| crystal | symmetry | system | method | remark | result |
|---|---|---|---|---|---|
| rock-salt TiN | Fm-3m | at 3 GPa | MEAM (force field) | without LO-TO splitting | top optical phonon 479 cm-1 |
| Pb2AlNbO6 | P4/mmm | +1% biaxial strain in the (001) plane | LDA | - | lattice constant a 3.954 Å; lattice constant c 7.677 Å; density 8.720 g/cm³; mean distance to the nearest neighbour 2.069 Å; shortest distance from Al to its first shell of neighbours 1.882 Å; longest distance from Al to its first shell of neighbours 1.977 Å |